Relaxed structures from a DFT study of Ag substituting for Al at the Σ3 (111)[1-10] symmetric tilt grain boundary in CsCl-type NiAl

They can include metastable forms and reference structures, such as a clean host or a free molecule. Learned potentials proposed many of the starting structures, and made any amorphous part.

A periodic cell (1 Ag, 63 Al and 64 Ni atoms), relaxed in r2SCAN with the first 20 atoms held:
128
Lattice="8.0999 0 0 4.05 7.0148 0 0 0 27.1272" pbc="T T T"
Al 1.012 0.585 0
Al 5.062 0.585 0
Al 3.037 4.092 0
Al 7.087 4.092 0
Ni 5.062 2.923 1.181
Ni 9.112 2.923 1.181
Ni 7.087 6.43 1.181
Ni 11.137 6.43 1.181
Al 3.037 1.754 1.759
Al 7.087 1.754 1.759
Al 5.062 5.261 1.759
Al 9.112 5.261 1.759
Al 3.037 1.754 25.368
Al 7.087 1.754 25.368
Al 5.062 5.261 25.368
Al 9.112 5.261 25.368
Ni 5.062 2.923 25.946
Ni 9.112 2.923 25.946
Ni 7.087 6.43 25.946
Ni 11.137 6.43 25.946
Ni 1.013 0.585 2.58
Ni 5.062 0.585 2.582
Ni 3.038 4.092 2.583
Ni 7.088 4.093 2.583
Al 5.065 2.925 3.522
Al 9.115 2.923 3.521
Al 7.088 6.433 3.521
Al 11.141 6.433 3.521
Ni 3.04 1.756 4.29
Ni 7.092 1.756 4.29
Ni 5.066 5.264 4.291
Ni 9.116 5.263 4.28
Al 1.016 0.587 5.115
Al 5.066 0.587 5.111
Al 3.041 4.094 5.111
Al 7.091 4.094 5.111
Ni 5.067 2.926 5.973
Ni 9.117 2.923 5.968
Ni 7.089 6.435 5.968
Ni 11.144 6.434 5.968
Al 3.041 1.756 6.783
Al 7.092 1.756 6.783
Al 5.066 5.264 6.783
Al 9.117 5.264 6.768
Ni 1.016 0.587 7.596
Ni 5.066 0.583 7.579
Ni 3.037 4.096 7.579
Ni 7.094 4.096 7.58
Al 5.067 2.926 8.432
Al 9.117 2.925 8.442
Al 7.091 6.434 8.442
Al 11.144 6.434 8.442
Ni 9.118 5.265 9.245
Ni 3.04 1.755 9.286
Ni 7.097 1.755 9.286
Ni 5.068 5.269 9.286
Al 1.019 0.589 10.044
Al 5.069 0.583 10.03
Al 3.039 4.099 10.03
Al 7.099 4.099 10.03
Ni 5.071 2.928 10.882
Ni 9.122 2.912 10.969
Ni 7.082 6.444 10.969
Ni 11.162 6.445 10.968
Al 3.073 1.775 11.836
Al 7.071 1.775 11.837
Al 5.072 5.238 11.837
Al 9.123 5.268 11.758
Ni 5.073 0.522 12.368
Ni 1.023 0.591 12.382
Ni 2.988 4.133 12.368
Ni 7.159 4.134 12.368
Ag 5.073 2.929 13.564
Al 9.121 2.933 13.564
Al 7.101 6.433 13.564
Al 11.142 6.433 13.564
Ni 1.023 0.591 14.746
Ni 5.073 0.522 14.759
Ni 2.988 4.133 14.759
Ni 7.16 4.134 14.759
Al 3.073 1.774 15.291
Al 7.071 1.774 15.29
Al 5.072 5.237 15.29
Al 9.123 5.268 15.369
Ni 5.071 2.928 16.245
Ni 9.122 2.912 16.159
Ni 7.082 6.444 16.159
Ni 11.161 6.445 16.159
Al 1.019 0.589 17.083
Al 5.069 0.583 17.097
Al 3.039 4.099 17.097
Al 7.099 4.099 17.097
Ni 3.039 1.755 17.841
Ni 7.097 1.755 17.841
Ni 5.068 5.269 17.841
Ni 9.118 5.265 17.882
Al 5.067 2.926 18.695
Al 9.117 2.924 18.685
Al 7.091 6.434 18.685
Al 11.144 6.434 18.685
Ni 1.016 0.587 19.531
Ni 5.065 0.583 19.548
Ni 3.037 4.096 19.548
Ni 7.094 4.096 19.548
Al 3.041 1.756 20.344
Al 7.092 1.756 20.344
Al 5.066 5.264 20.344
Al 9.116 5.264 20.359
Ni 5.067 2.926 21.154
Ni 9.117 2.923 21.159
Ni 7.089 6.435 21.159
Ni 11.144 6.434 21.159
Al 1.016 0.587 22.012
Al 5.066 0.587 22.016
Al 3.041 4.094 22.016
Al 7.091 4.094 22.016
Ni 3.04 1.756 22.837
Ni 7.092 1.756 22.837
Ni 5.066 5.264 22.837
Ni 9.116 5.263 22.847
Al 5.065 2.925 23.605
Al 9.115 2.923 23.606
Al 7.088 6.433 23.606
Al 11.141 6.433 23.606
Ni 1.013 0.585 24.547
Ni 5.063 0.585 24.545
Ni 3.038 4.092 24.545
Ni 7.088 4.093 24.544

A periodic cell (1 Ag, 63 Al and 64 Ni atoms), relaxed in r2SCAN with the first 20 atoms held:
128
Lattice="8.0999 0 0 4.05 7.0148 0 0 0 27.1272" pbc="T T T"
Al 1.012 0.585 0
Al 5.062 0.585 0
Al 3.037 4.092 0
Al 7.087 4.092 0
Ni 5.062 2.923 1.181
Ni 9.112 2.923 1.181
Ni 7.087 6.43 1.181
Ni 11.137 6.43 1.181
Al 3.037 1.754 1.759
Al 7.087 1.754 1.759
Al 5.062 5.261 1.759
Al 9.112 5.261 1.759
Al 3.037 1.754 25.368
Al 7.087 1.754 25.368
Al 5.062 5.261 25.368
Al 9.112 5.261 25.368
Ni 5.062 2.923 25.946
Ni 9.112 2.923 25.946
Ni 7.087 6.43 25.946
Ni 11.137 6.43 25.946
Ni 1.013 0.585 2.579
Ni 5.062 0.584 2.579
Ni 3.037 4.092 2.579
Ni 7.088 4.092 2.579
Al 5.065 2.924 3.514
Al 9.115 2.93 3.523
Al 7.095 6.429 3.523
Al 11.135 6.428 3.523
Ni 3.048 1.759 4.272
Ni 7.083 1.759 4.272
Ni 5.066 5.254 4.273
Ni 9.116 5.263 4.309
Al 1.016 0.586 5.074
Al 5.066 0.584 5.117
Al 3.04 4.094 5.117
Al 7.093 4.094 5.117
Ni 5.067 2.925 5.943
Ni 9.117 2.932 5.978
Ni 7.099 6.428 5.977
Ni 11.136 6.428 5.977
Al 3.049 1.759 6.765
Al 7.085 1.759 6.764
Al 5.067 5.255 6.764
Al 9.117 5.262 6.798
Ni 1.016 0.585 7.434
Ni 5.066 0.579 7.604
Ni 3.035 4.096 7.604
Ni 7.098 4.096 7.605
Al 5.068 2.924 8.418
Al 9.118 2.901 8.462
Al 7.072 6.443 8.462
Al 11.163 6.443 8.462
Ni 3.131 1.806 9.239
Ni 7.007 1.805 9.237
Ni 5.068 5.163 9.237
Ni 9.118 5.263 9.293
Ag 1.02 0.587 9.982
Al 5.069 0.579 10.057
Al 3.038 4.098 10.057
Al 7.101 4.098 10.058
Ni 5.072 2.927 10.982
Ni 9.122 2.991 11.041
Ni 7.153 6.402 11.041
Ni 11.09 6.401 11.039
Al 3.039 1.753 11.792
Al 7.106 1.753 11.791
Al 5.072 5.275 11.791
Al 9.122 5.265 11.864
Ni 5.073 0.607 12.403
Ni 3.064 4.087 12.404
Ni 7.081 4.087 12.404
Ni 1.023 0.589 12.451
Al 5.071 2.926 13.574
Al 9.121 2.923 13.591
Al 7.093 6.435 13.591
Al 11.149 6.435 13.591
Ni 1.024 0.59 14.778
Ni 5.074 0.589 14.762
Ni 3.049 4.098 14.763
Ni 7.1 4.098 14.763
Al 3.05 1.76 15.339
Al 7.097 1.76 15.339
Al 5.074 5.264 15.339
Al 9.124 5.266 15.339
Ni 5.073 2.927 16.165
Ni 9.123 2.928 16.169
Ni 7.098 6.435 16.169
Ni 11.148 6.435 16.168
Al 1.02 0.588 17.11
Al 5.07 0.587 17.102
Al 3.045 4.095 17.103
Al 7.095 4.095 17.103
Ni 3.045 1.757 17.868
Ni 7.092 1.757 17.868
Ni 5.068 5.262 17.868
Ni 9.118 5.263 17.867
Al 5.068 2.925 18.691
Al 9.118 2.925 18.692
Al 7.093 6.432 18.692
Al 11.142 6.432 18.692
Ni 1.016 0.586 19.553
Ni 5.066 0.586 19.551
Ni 3.042 4.093 19.551
Ni 7.091 4.093 19.551
Al 3.042 1.755 20.356
Al 7.092 1.755 20.356
Al 5.067 5.263 20.356
Al 9.117 5.263 20.355
Ni 5.067 2.925 21.16
Ni 9.117 2.925 21.16
Ni 7.093 6.432 21.16
Ni 11.142 6.432 21.16
Al 1.016 0.586 22.021
Al 5.066 0.586 22.021
Al 3.041 4.094 22.02
Al 7.091 4.094 22.02
Ni 3.041 1.755 22.843
Ni 7.091 1.756 22.843
Ni 5.066 5.262 22.843
Ni 9.116 5.263 22.841
Al 5.065 2.924 23.607
Al 9.115 2.924 23.608
Al 7.09 6.431 23.608
Al 11.139 6.431 23.608
Ni 1.013 0.585 24.548
Ni 5.063 0.585 24.548
Ni 3.038 4.092 24.548
Ni 7.088 4.092 24.548

A periodic cell (1 Ag, 63 Al and 64 Ni atoms), relaxed in r2SCAN with the first 20 atoms held:
128
Lattice="8.0999 0 0 4.05 7.0148 0 0 0 27.1272" pbc="T T T"
Al 1.012 0.585 0
Al 5.062 0.585 0
Al 3.037 4.092 0
Al 7.087 4.092 0
Ni 5.062 2.923 1.181
Ni 9.112 2.923 1.181
Ni 7.087 6.43 1.181
Ni 11.137 6.43 1.181
Al 3.037 1.754 1.759
Al 7.087 1.754 1.759
Al 5.062 5.261 1.759
Al 9.112 5.261 1.759
Al 3.037 1.754 25.368
Al 7.087 1.754 25.368
Al 5.062 5.261 25.368
Al 9.112 5.261 25.368
Ni 5.062 2.923 25.946
Ni 9.112 2.923 25.946
Ni 7.087 6.43 25.946
Ni 11.137 6.43 25.946
Ni 1.012 0.585 2.584
Ni 5.063 0.585 2.584
Ni 3.038 4.093 2.584
Ni 7.088 4.092 2.584
Al 5.063 2.923 3.523
Al 9.117 2.923 3.523
Al 7.09 6.434 3.523
Al 11.14 6.432 3.522
Ni 3.041 1.756 4.303
Ni 7.09 1.755 4.284
Ni 5.065 5.263 4.284
Ni 9.116 5.263 4.285
Al 1.016 0.586 5.118
Al 5.066 0.587 5.119
Al 3.041 4.094 5.119
Al 7.091 4.094 5.112
Ni 5.063 2.923 5.971
Ni 9.119 2.923 5.971
Ni 7.091 6.436 5.971
Ni 11.141 6.433 5.968
Al 3.041 1.756 6.801
Al 7.091 1.756 6.776
Al 5.067 5.263 6.776
Al 9.116 5.263 6.776
Ni 1.014 0.586 7.599
Ni 5.067 0.586 7.6
Ni 3.041 4.096 7.6
Ni 7.091 4.094 7.575
Al 5.067 2.925 8.443
Al 9.117 2.926 8.442
Al 7.092 6.433 8.442
Al 11.142 6.433 8.434
Ni 7.093 1.746 9.265
Ni 3.043 1.757 9.301
Ni 5.059 5.27 9.265
Ni 9.128 5.27 9.265
Al 7.094 4.096 10.023
Al 1.032 0.596 10.056
Al 5.055 0.596 10.057
Al 3.044 4.08 10.057
Ni 5.115 2.954 10.942
Ni 9.076 2.953 10.94
Ni 7.095 6.384 10.94
Ni 11.145 6.435 10.925
Al 7.097 1.771 11.783
Al 5.082 5.261 11.783
Al 9.111 5.261 11.783
Ag 3.046 1.759 12.048
Ni 0.897 0.518 12.4
Ni 5.196 0.518 12.401
Ni 7.097 4.098 12.377
Ni 3.047 4.241 12.401
Al 5.099 2.944 13.563
Al 9.092 2.944 13.562
Al 7.096 6.402 13.562
Al 11.146 6.435 13.577
Ni 1.039 0.6 14.742
Ni 5.059 0.6 14.742
Ni 3.049 4.081 14.742
Ni 7.098 4.098 14.754
Al 3.048 1.76 15.323
Al 7.098 1.756 15.32
Al 5.069 5.269 15.32
Al 9.126 5.269 15.32
Ni 5.07 2.928 16.147
Ni 9.125 2.927 16.146
Ni 7.097 6.439 16.146
Ni 11.148 6.436 16.159
Al 1.019 0.589 17.087
Al 5.07 0.589 17.087
Al 3.045 4.097 17.087
Al 7.095 4.096 17.088
Ni 3.044 1.758 17.856
Ni 7.093 1.758 17.852
Ni 5.069 5.265 17.852
Ni 9.119 5.265 17.853
Al 5.068 2.926 18.678
Al 9.118 2.926 18.678
Al 7.093 6.434 18.678
Al 11.143 6.434 18.68
Ni 1.016 0.587 19.54
Ni 5.065 0.587 19.54
Ni 3.041 4.093 19.54
Ni 7.09 4.094 19.536
Al 3.041 1.756 20.347
Al 7.091 1.756 20.345
Al 5.066 5.264 20.345
Al 9.116 5.264 20.345
Ni 5.067 2.926 21.152
Ni 9.117 2.926 21.152
Ni 7.092 6.433 21.152
Ni 11.142 6.433 21.153
Al 1.016 0.587 22.014
Al 5.066 0.587 22.013
Al 3.041 4.094 22.013
Al 7.091 4.094 22.012
Ni 3.041 1.756 22.84
Ni 7.091 1.756 22.836
Ni 5.066 5.263 22.836
Ni 9.116 5.263 22.836
Al 5.065 2.925 23.603
Al 9.114 2.925 23.603
Al 7.09 6.431 23.603
Al 11.14 6.432 23.604
Ni 1.013 0.585 24.545
Ni 5.062 0.585 24.545
Ni 3.038 4.092 24.545
Ni 7.088 4.093 24.545

A slab (1 Ag, 63 Al and 64 Ni atoms), relaxed in r2SCAN with the first 20 atoms held:
128
Lattice="8.0999 0 0 4.05 7.0148 0 0 0 38.69" pbc="T T F"
Al 3.035 1.76 18.097
Al 7.085 1.76 18.097
Al 5.06 5.267 18.097
Al 9.11 5.267 18.097
Ni 5.06 2.929 18.69
Ni 9.11 2.929 18.69
Ni 7.085 6.436 18.69
Ni 11.135 6.436 18.69
Al 1.01 0.59 19.867
Al 5.06 0.59 19.867
Al 3.035 4.098 19.867
Al 7.085 4.098 19.867
Ni 5.06 2.929 21.057
Ni 9.11 2.929 21.057
Ni 7.085 6.436 21.057
Ni 11.135 6.436 21.057
Al 3.035 1.76 21.625
Al 7.085 1.76 21.625
Al 5.06 5.267 21.625
Al 9.11 5.267 21.625
Ag 5.059 2.92 6.325
Al 9.109 2.942 6.527
Al 7.101 6.419 6.528
Al 11.118 6.419 6.528
Ni 5.06 0.508 7.416
Ni 1.01 0.583 7.358
Ni 2.972 4.127 7.414
Ni 7.147 4.126 7.414
Al 3.052 1.763 7.997
Al 7.067 1.763 7.997
Al 5.06 5.241 8
Al 9.11 5.259 8.079
Ni 5.06 2.923 8.972
Ni 9.11 2.909 8.975
Ni 7.075 6.435 8.975
Ni 11.144 6.435 8.975
Al 1.01 0.585 9.768
Al 5.06 0.583 9.796
Al 3.032 4.094 9.795
Al 7.087 4.094 9.795
Ni 3.034 1.755 10.563
Ni 7.085 1.755 10.563
Ni 5.06 5.264 10.565
Ni 9.11 5.262 10.61
Al 5.06 2.924 11.419
Al 9.11 2.922 11.429
Al 7.083 6.433 11.43
Al 11.136 6.433 11.43
Ni 1.01 0.588 12.26
Ni 5.06 0.587 12.27
Ni 3.034 4.096 12.27
Ni 7.086 4.096 12.27
Al 3.035 1.756 13.075
Al 7.084 1.756 13.075
Al 5.06 5.263 13.075
Al 9.11 5.263 13.091
Ni 5.06 2.925 13.883
Ni 9.11 2.923 13.89
Ni 7.083 6.433 13.892
Ni 11.137 6.433 13.892
Al 1.01 0.588 14.747
Al 5.06 0.589 14.749
Al 3.036 4.095 14.748
Al 7.084 4.095 14.748
Ni 3.034 1.756 15.566
Ni 7.086 1.756 15.566
Ni 5.06 5.266 15.566
Ni 9.11 5.264 15.574
Al 5.06 2.927 16.341
Al 9.11 2.925 16.343
Al 7.084 6.435 16.343
Al 11.136 6.435 16.343
Ni 1.01 0.59 17.284
Ni 5.06 0.59 17.28
Ni 3.035 4.098 17.279
Ni 7.085 4.098 17.279
Ni 1.01 0.59 22.459
Ni 5.06 0.59 22.46
Ni 3.035 4.097 22.461
Ni 7.085 4.097 22.461
Al 5.06 2.927 23.397
Al 9.11 2.927 23.397
Al 7.085 6.434 23.397
Al 11.135 6.434 23.397
Ni 3.035 1.757 24.156
Ni 7.085 1.757 24.156
Ni 5.06 5.264 24.156
Ni 9.11 5.264 24.156
Al 1.01 0.587 24.99
Al 5.06 0.587 24.99
Al 3.035 4.095 24.99
Al 7.085 4.095 24.99
Ni 5.06 2.926 25.844
Ni 9.11 2.926 25.844
Ni 7.085 6.433 25.844
Ni 11.135 6.433 25.844
Al 3.035 1.756 26.652
Al 7.085 1.756 26.652
Al 5.06 5.263 26.652
Al 9.11 5.263 26.652
Ni 1.01 0.586 27.466
Ni 5.06 0.586 27.466
Ni 3.035 4.093 27.466
Ni 7.085 4.093 27.466
Al 5.06 2.925 28.33
Al 9.11 2.925 28.33
Al 7.085 6.432 28.329
Al 11.135 6.432 28.329
Ni 3.035 1.755 29.135
Ni 7.085 1.755 29.135
Ni 5.06 5.263 29.135
Ni 9.11 5.263 29.135
Al 1.01 0.586 29.915
Al 5.06 0.586 29.915
Al 3.035 4.094 29.915
Al 7.085 4.094 29.915
Ni 5.06 2.924 30.856
Ni 9.11 2.924 30.856
Ni 7.085 6.431 30.856
Ni 11.135 6.431 30.856
Al 3.035 1.755 31.672
Al 7.085 1.755 31.672
Al 5.06 5.262 31.672
Al 9.11 5.262 31.672
Ni 1.01 0.586 32.181
Ni 5.06 0.586 32.181
Ni 3.035 4.093 32.181
Ni 7.085 4.093 32.181

A slab (1 Ag, 63 Al and 64 Ni atoms), relaxed in r2SCAN with the first 20 atoms held:
128
Lattice="8.0999 0 0 4.05 7.0148 0 0 0 38.69" pbc="T T F"
Al 3.035 1.76 18.097
Al 7.085 1.76 18.097
Al 5.06 5.267 18.097
Al 9.11 5.267 18.097
Ni 5.06 2.929 18.69
Ni 9.11 2.929 18.69
Ni 7.085 6.436 18.69
Ni 11.135 6.436 18.69
Al 1.01 0.59 19.867
Al 5.06 0.59 19.867
Al 3.035 4.098 19.867
Al 7.085 4.098 19.867
Ni 5.06 2.929 21.057
Ni 9.11 2.929 21.057
Ni 7.085 6.436 21.057
Ni 11.135 6.436 21.057
Al 3.035 1.76 21.625
Al 7.085 1.76 21.625
Al 5.06 5.267 21.625
Al 9.11 5.267 21.625
Al 9.106 2.947 6.56
Al 7.102 6.419 6.56
Al 11.11 6.419 6.56
Ni 1.006 0.584 7.338
Ni 5.056 0.523 7.445
Ni 2.982 4.12 7.443
Ni 7.131 4.12 7.443
Al 3.058 1.769 8.006
Al 7.054 1.768 8.006
Al 5.056 5.232 8.008
Al 9.106 5.259 8.063
Ni 5.056 2.923 8.881
Ni 9.107 2.911 9.004
Ni 7.073 6.435 9.004
Ni 11.14 6.435 9.004
Al 1.007 0.586 9.758
Al 5.057 0.596 9.799
Al 3.04 4.088 9.799
Al 7.074 4.088 9.799
Ni 3.028 1.753 10.582
Ni 7.086 1.753 10.582
Ni 5.057 5.269 10.582
Ni 9.107 5.262 10.589
Al 5.057 2.925 11.401
Al 9.107 2.927 11.439
Al 7.084 6.431 11.44
Al 11.131 6.431 11.44
Ni 1.008 0.589 12.256
Ni 5.058 0.592 12.266
Ni 3.036 4.093 12.267
Ni 7.079 4.093 12.267
Al 3.034 1.757 13.082
Al 7.082 1.756 13.083
Al 5.058 5.263 13.082
Al 9.108 5.264 13.089
Ni 5.058 2.926 13.88
Ni 9.108 2.924 13.893
Ni 7.081 6.434 13.894
Ni 11.135 6.434 13.894
Al 1.008 0.588 14.748
Al 5.058 0.589 14.748
Al 3.034 4.095 14.748
Al 7.082 4.095 14.748
Ni 3.031 1.755 15.57
Ni 7.086 1.755 15.57
Ni 5.059 5.267 15.571
Ni 9.108 5.264 15.575
Al 5.059 2.926 16.34
Al 9.109 2.926 16.344
Al 7.083 6.434 16.344
Al 11.134 6.434 16.344
Ni 1.01 0.59 17.284
Ni 5.06 0.591 17.28
Ni 3.035 4.097 17.279
Ni 7.084 4.097 17.279
Ni 1.01 0.59 22.46
Ni 5.06 0.589 22.457
Ni 3.034 4.097 22.457
Ni 7.086 4.097 22.457
Al 5.06 2.926 23.395
Al 9.11 2.926 23.398
Al 7.085 6.433 23.398
Al 11.136 6.433 23.398
Ni 3.035 1.755 24.156
Ni 7.086 1.755 24.156
Ni 5.061 5.264 24.156
Ni 9.111 5.263 24.153
Al 1.011 0.586 24.992
Al 5.061 0.586 24.989
Al 3.036 4.094 24.989
Al 7.086 4.094 24.989
Ni 5.061 2.924 25.836
Ni 9.111 2.924 25.849
Ni 7.085 6.432 25.849
Ni 11.137 6.432 25.849
Al 9.111 5.261 26.645
Al 3.036 1.754 26.657
Al 7.086 1.754 26.657
Al 5.061 5.261 26.656
Ni 1.011 0.584 27.469
Ni 5.061 0.577 27.465
Ni 3.03 4.095 27.464
Ni 7.092 4.095 27.464
Al 5.061 2.923 28.299
Al 9.111 2.917 28.335
Al 7.081 6.434 28.335
Al 11.142 6.434 28.335
Ni 9.112 5.26 29.117
Ni 3.041 1.756 29.155
Ni 7.082 1.756 29.155
Ni 5.062 5.255 29.155
Al 1.012 0.584 29.924
Al 5.062 0.573 29.911
Al 3.027 4.097 29.911
Al 7.096 4.097 29.911
Ni 5.062 2.922 30.742
Ni 9.112 2.927 30.869
Ni 7.092 6.425 30.87
Ni 11.132 6.425 30.87
Al 3.021 1.743 31.685
Al 7.103 1.743 31.685
Al 5.062 5.278 31.686
Al 9.112 5.259 31.657
Ni 1.012 0.583 32.202
Ni 5.062 0.566 32.2
Ni 3.023 4.098 32.2
Ni 7.101 4.098 32.2
Ag 5.063 2.921 33.339

A slab (64 Al and 64 Ni atoms), relaxed in r2SCAN with the first 20 atoms held:
128
Lattice="8.0999 0 0 4.05 7.0148 0 0 0 38.69" pbc="T T F"
Al 3.035 1.76 18.097
Al 7.085 1.76 18.097
Al 5.06 5.267 18.097
Al 9.11 5.267 18.097
Ni 5.06 2.929 18.69
Ni 9.11 2.929 18.69
Ni 7.085 6.436 18.69
Ni 11.135 6.436 18.69
Al 1.01 0.59 19.867
Al 5.06 0.59 19.867
Al 3.035 4.098 19.867
Al 7.085 4.098 19.867
Ni 5.06 2.929 21.057
Ni 9.11 2.929 21.057
Ni 7.085 6.436 21.057
Ni 11.135 6.436 21.057
Al 3.035 1.76 21.625
Al 7.085 1.76 21.625
Al 5.06 5.267 21.625
Al 9.11 5.267 21.625
Al 9.109 2.948 6.559
Al 7.105 6.421 6.559
Al 11.114 6.421 6.559
Ni 1.009 0.586 7.336
Ni 5.059 0.524 7.445
Ni 2.985 4.121 7.442
Ni 7.134 4.121 7.442
Al 3.062 1.77 8.006
Al 7.057 1.77 8.006
Al 5.059 5.233 8.008
Al 9.109 5.26 8.062
Ni 5.059 2.925 8.882
Ni 9.109 2.912 9.003
Ni 7.076 6.436 9.004
Ni 11.143 6.436 9.004
Al 1.009 0.587 9.757
Al 5.059 0.597 9.799
Al 3.043 4.089 9.798
Al 7.076 4.089 9.798
Ni 3.03 1.754 10.581
Ni 7.088 1.754 10.581
Ni 5.059 5.27 10.581
Ni 9.109 5.264 10.587
Al 5.059 2.926 11.401
Al 9.109 2.928 11.438
Al 7.086 6.432 11.44
Al 11.133 6.432 11.44
Ni 1.01 0.59 12.255
Ni 5.059 0.593 12.266
Ni 3.038 4.094 12.266
Ni 7.081 4.094 12.266
Al 3.036 1.758 13.082
Al 7.084 1.758 13.082
Al 5.06 5.264 13.082
Al 9.11 5.265 13.089
Ni 5.06 2.927 13.881
Ni 9.11 2.925 13.893
Ni 7.083 6.435 13.894
Ni 11.136 6.435 13.894
Al 1.01 0.589 14.747
Al 5.06 0.59 14.748
Al 3.036 4.096 14.748
Al 7.084 4.096 14.748
Ni 3.033 1.756 15.571
Ni 7.087 1.756 15.571
Ni 5.06 5.267 15.571
Ni 9.11 5.264 15.576
Al 5.06 2.927 16.34
Al 9.11 2.926 16.343
Al 7.084 6.435 16.343
Al 11.135 6.435 16.343
Ni 1.01 0.59 17.284
Ni 5.06 0.591 17.281
Ni 3.035 4.097 17.28
Ni 7.085 4.097 17.28
Ni 1.01 0.59 22.466
Ni 5.06 0.588 22.454
Ni 3.034 4.098 22.454
Ni 7.087 4.098 22.454
Al 5.06 2.927 23.39
Al 9.11 2.929 23.401
Al 7.087 6.434 23.401
Al 11.134 6.434 23.401
Ni 3.037 1.759 24.151
Ni 7.084 1.759 24.151
Ni 5.06 5.263 24.15
Ni 9.11 5.265 24.16
Al 1.011 0.589 24.99
Al 5.061 0.586 24.99
Al 3.033 4.098 24.989
Al 7.088 4.098 24.989
Ni 5.061 2.928 25.817
Ni 9.111 2.93 25.858
Ni 7.088 6.434 25.857
Ni 11.134 6.434 25.857
Al 3.036 1.758 26.646
Al 7.085 1.758 26.646
Al 5.061 5.264 26.646
Al 9.111 5.265 26.658
Ni 1.011 0.588 27.46
Ni 5.061 0.58 27.474
Ni 3.029 4.1 27.473
Ni 7.092 4.1 27.473
Al 5.061 2.927 28.26
Al 9.111 2.922 28.339
Al 7.082 6.437 28.339
Al 11.14 6.437 28.339
Ni 3.043 1.761 29.135
Ni 7.079 1.761 29.135
Ni 5.061 5.257 29.135
Ni 9.111 5.264 29.163
Al 1.011 0.589 29.911
Al 5.061 0.583 29.929
Al 3.031 4.099 29.929
Al 7.092 4.099 29.929
Ni 5.061 2.926 30.675
Ni 9.111 2.943 30.865
Ni 7.101 6.424 30.865
Ni 11.121 6.424 30.865
Al 3.019 1.747 31.68
Al 7.103 1.747 31.68
Al 5.061 5.284 31.681
Al 9.111 5.264 31.702
Ni 1.011 0.588 32.176
Ni 5.061 0.627 32.245
Ni 3.07 4.075 32.244
Ni 7.052 4.075 32.244
Al 5.061 2.927 33.079

A slab (1 Ag, 63 Al and 64 Ni atoms), relaxed in r2SCAN with the first 20 atoms held:
128
Lattice="8.0999 0 0 4.05 7.0148 0 0 0 38.69" pbc="T T F"
Al 3.035 1.76 18.097
Al 7.085 1.76 18.097
Al 5.06 5.267 18.097
Al 9.11 5.267 18.097
Ni 5.06 2.929 18.69
Ni 9.11 2.929 18.69
Ni 7.085 6.436 18.69
Ni 11.135 6.436 18.69
Al 1.01 0.59 19.867
Al 5.06 0.59 19.867
Al 3.035 4.098 19.867
Al 7.085 4.098 19.867
Ni 5.06 2.929 21.057
Ni 9.11 2.929 21.057
Ni 7.085 6.436 21.057
Ni 11.135 6.436 21.057
Al 3.035 1.76 21.625
Al 7.085 1.76 21.625
Al 5.06 5.267 21.625
Al 9.11 5.267 21.625
Al 11.137 6.428 6.48
Al 5.085 2.936 6.556
Al 9.09 2.936 6.556
Al 7.087 6.404 6.556
Ni 0.93 0.536 7.309
Ni 5.144 0.536 7.31
Ni 3.037 4.186 7.309
Ni 7.087 4.091 7.394
Ag 3.037 1.754 7.904
Al 5.057 5.265 8.05
Al 9.117 5.265 8.05
Al 7.087 1.749 8.05
Ni 5.121 2.958 9.005
Ni 9.053 2.958 9.005
Ni 7.087 6.361 9.005
Ni 11.137 6.431 8.958
Al 3.037 4.082 9.75
Al 1.023 0.594 9.75
Al 5.051 0.594 9.75
Al 7.087 4.094 9.818
Ni 7.087 1.748 10.589
Ni 3.037 1.756 10.606
Ni 5.055 5.269 10.589
Ni 9.12 5.269 10.589
Al 5.064 2.927 11.438
Al 9.11 2.927 11.438
Al 7.087 6.431 11.439
Al 11.137 6.433 11.415
Ni 1.009 0.587 12.247
Ni 5.066 0.587 12.247
Ni 3.037 4.101 12.248
Ni 7.087 4.096 12.297
Al 3.037 1.757 13.074
Al 7.087 1.754 13.085
Al 5.06 5.265 13.085
Al 9.114 5.265 13.085
Ni 5.062 2.926 13.894
Ni 9.11 2.926 13.894
Ni 7.086 6.432 13.895
Ni 11.136 6.433 13.883
Al 1.01 0.588 14.742
Al 5.061 0.588 14.742
Al 3.036 4.096 14.743
Al 7.086 4.096 14.759
Ni 3.036 1.757 15.559
Ni 7.086 1.755 15.572
Ni 5.059 5.265 15.573
Ni 9.112 5.265 15.573
Al 5.059 2.926 16.343
Al 9.113 2.926 16.343
Al 7.086 6.437 16.343
Al 11.136 6.434 16.34
Ni 1.009 0.589 17.279
Ni 5.062 0.589 17.279
Ni 3.035 4.099 17.279
Ni 7.085 4.098 17.285
Ni 1.01 0.59 22.46
Ni 5.06 0.59 22.46
Ni 3.035 4.097 22.46
Ni 7.085 4.097 22.46
Al 5.06 2.927 23.397
Al 9.11 2.927 23.397
Al 7.085 6.434 23.397
Al 11.135 6.434 23.397
Ni 3.035 1.757 24.157
Ni 7.085 1.757 24.156
Ni 5.06 5.264 24.156
Ni 9.11 5.264 24.156
Al 1.01 0.587 24.991
Al 5.06 0.587 24.991
Al 3.035 4.095 24.991
Al 7.085 4.095 24.991
Ni 5.06 2.926 25.845
Ni 9.11 2.926 25.845
Ni 7.085 6.433 25.845
Ni 11.135 6.433 25.845
Al 3.035 1.756 26.653
Al 7.085 1.756 26.653
Al 5.06 5.263 26.653
Al 9.11 5.263 26.653
Ni 1.01 0.586 27.467
Ni 5.06 0.586 27.467
Ni 3.035 4.094 27.467
Ni 7.085 4.094 27.467
Al 5.06 2.925 28.331
Al 9.11 2.925 28.331
Al 7.085 6.433 28.331
Al 11.135 6.433 28.331
Ni 3.035 1.755 29.136
Ni 7.085 1.755 29.137
Ni 5.06 5.263 29.136
Ni 9.11 5.263 29.136
Al 1.01 0.587 29.916
Al 5.06 0.587 29.916
Al 3.035 4.094 29.916
Al 7.085 4.094 29.916
Ni 5.06 2.924 30.858
Ni 9.11 2.924 30.858
Ni 7.085 6.431 30.858
Ni 11.135 6.431 30.858
Al 3.035 1.755 31.673
Al 7.085 1.755 31.673
Al 5.06 5.262 31.673
Al 9.11 5.262 31.673
Ni 1.01 0.586 32.183
Ni 5.06 0.586 32.183
Ni 3.035 4.093 32.183
Ni 7.085 4.093 32.183
